Calculated properties

CH3N(C)CH(ads) → CH3NC(ads) + CH(ads) on Ru(0001) was studied in rev-vdW-DF2 (remark: this method missed its lab check), where its ETS − EIS, with the adsorbed reactant as initial state equals 0.43 eV.
I loss from SiI2N(C(CH3)(NCH(CH3)2))(CH(CH3)2)* to give SiIN(C(CH3)(NCH(CH3)2))(CH(CH3)2)* and I* on Ni-terminated δ-Ni2Si(100) (cell with b < a < c) was studied in optB88-vdW//rev-vdW-DF2 (remark: the same calculation in rev-vdW-DF2 missed its lab check), where its ETS − EIS, with the adsorbed reactant as initial state equals 0.21 eV.
Within optB88-vdW//rev-vdW-DF2, the elementary step SiCl2* → SiCl* + Cl* over the silicon-terminated (021) facet of C49-phase TiSi2 (axis convention a < c < b) (remark: the same calculation in rev-vdW-DF2 missed its lab check) is found to have an ETS − EIS, with the adsorbed reactant as initial state of 0.45 eV and a saddle-point energy with respect to the gaseous reactant of -1.63 eV.
Within RPBE//rev-vdW-DF2, the reaction Ir(hfac)(CO)2* → Ir(hfac)(CO)* + CO* on Ir(211) (hfac: hexafluoroacetylacetonate) is found to have an ETS − EIS, with the adsorbed reactant as initial state of 0.00 eV and a saddle-point energy with respect to the gaseous reactant of -1.64 eV.
the dissociation of adsorbed CH2OH into adsorbed HCHO and H on the Al/Co-terminated CoAl(110) surface was studied in RPBE//rev-vdW-DF2, where its ETS − EIS, with the adsorbed reactant as initial state equals 0.65 eV.
the reaction Ti(N(CH3)2)3(Cp)* → Ti(CH3NCH2)(N(CH3)2)2(Cp)* + H* on Si-terminated TiSi(210) (axes b < c < a) was studied in r²SCAN+rVV10//rev-vdW-DF2 (remark: the same calculation in rev-vdW-DF2 missed its lab check), where its ETS − EIS, with the adsorbed reactant as initial state equals 0.82 eV and its saddle-point energy with respect to the gaseous reactant equals -0.45 eV.
the reaction Al(C2H5)3* → Al(C2H5)2* + C2H5* on Al/Ni-terminated NiAl(110) precovered with 5.3 C2H5 per nm² (surface cell area 0.94 nm²) was studied in rev-vdW-DF2 (remark: this method missed its lab check on clean surfaces' barriers; the layer rearranges into a lower form than its reference; an adsorbed state may be short-lived; counts from the reactant's rearranged layer; the top may be too high, as its layer is in a higher form than the reactant's), where its ETS − EIS, with the adsorbed reactant as initial state equals 1.79 eV.
the reaction Mo(PhEt)* → Mo* + PhEt* on Mo(321) (PhEt: ethylbenzene) was studied in r²SCAN+rVV10//rev-vdW-DF2 (remark: the same calculation in rev-vdW-DF2 missed its lab check; the barrier may be too low, as DFT didn't follow the whole path), where its ETS − EIS, with the adsorbed reactant as initial state equals 0.93 eV.
Within r²SCAN+rVV10//rev-vdW-DF2, CH3CH2CH3(a) → CH3CH2CH2(a) + H(a) on the Rh(211) facet (remark: the same calculation in rev-vdW-DF2 missed its lab check; the slab's lower magnetic state isn't used) is found to have an ETS − EIS, with the adsorbed reactant as initial state of 0.53 eV and a saddle-point energy with respect to the gaseous reactant of -0.23 eV.
the surface reaction AlH(CH3)I* → AlH(CH3)* + I* on the Al-terminated γ-TiAl(110) surface was studied in rev-vdW-DF2 (remark: this method missed its lab check), where its ETS − EIS, with the adsorbed reactant as initial state equals 0.05 eV and its saddle-point energy with respect to the gaseous reactant equals -1.85 eV.
Within optB88-vdW//rev-vdW-DF2, the reaction MoO(NH2)* → MoO* + NH2* on Mo/N-terminated β-Mo2N(001) (remark: the same calculation in rev-vdW-DF2 missed its lab check) is found to have an ETS − EIS, with the adsorbed reactant as initial state of 1.29 eV.
Within rev-vdW-DF2, splitting of chemisorbed Mo(OH)Cl4 into adsorbed MoOCl4 and a hydrogen adatom on Si-terminated MoSi2(112) with the tetragonal structure (remark: this method missed its lab check) is found to have an ETS − EIS, with the adsorbed reactant as initial state of 1.24 eV.
the dissociation of adsorbed CH2NH into adsorbed CH2N and H on the Ni/Si-terminated NiSi(111) surface was studied in RPBE//rev-vdW-DF2, where its ETS − EIS, with the adsorbed reactant as initial state equals 1.51 eV and its saddle-point energy with respect to the gaseous reactant equals -0.19 eV.
Within optB88-vdW//rev-vdW-DF2, SiCl3CH3(ads) → CH3(ads) + SiCl3(ads) on Ni(111) (remark: the same calculation in rev-vdW-DF2 missed its lab check; the path may rise further; only an estimate, as no saddle converged; further bonds break past the saddle) is found to have an ETS − EIS, with the adsorbed reactant as initial state of 0.37 eV and a saddle-point energy with respect to the gaseous reactant of -0.24 eV.
the reaction H2* → 2 H* on Al-terminated θ-CuAl2(001) precovered with 9.6 Cl per nm² (1.46 nm² cell) was studied in RPBE//rev-vdW-DF2 (remark: the surface itself rearranges; the layer has a lower arrangement that the search missed; the saddle has no imaginary mode on a rigid slab; may include a further rebuilding of the surface; DFT didn't follow the whole path), where its ETS − EIS, with the adsorbed reactant as initial state equals 1.25 eV and its transition-state energy relative to the separately adsorbed products equals 1.39 eV.
dissociation of adsorbed HN(CH3)2 into N(CH3)2* and H* on Al-terminated Al3Ti(110) was studied in r²SCAN+rVV10//rev-vdW-DF2 (remark: the same calculation in rev-vdW-DF2 missed its lab check), where its ETS − EIS, with the adsorbed reactant as initial state equals 1.28 eV and its saddle-point energy with respect to the gaseous reactant equals 0.04 eV.